Computed values

V2PdAgS4 (P-3m1)
functional: PBEsol
remark: doubtful
bulk resistivity at room temperature: 73 micro-ohm cm

TiVP (P-62m)
functional: PBEsol
remark: doubtful
bulk resistivity at room temperature: 147 micro-ohm cm

V3Rh5 (Amm2)
functional: r2SCAN
bulk resistivity at room temperature: 57 micro-ohm cm

Y3Al (Pm-3m)
functional: PBEsol
bulk resistivity at room temperature: 53 micro-ohm cm

BaAu2P4 (I4/mmm)
functional: r2SCAN
bulk resistivity at room temperature: 134 micro-ohm cm

Hf2RhNiCu2Al2 (P-4m2)
functional: PBEsol
bulk resistivity at room temperature: 52 micro-ohm cm

YV2Al4 (I4/mmm)
functional: r2SCAN
bulk resistivity at room temperature: 26 micro-ohm cm

PdAl5 (I4/mcm)
functional: PBEsol
bulk resistivity at room temperature: 14 micro-ohm cm